Task: estimate the r2SCAN+D3(BJ) result for RhZr8 (I4/mmm).
Answer: theoretical energy band gap 0.00 eV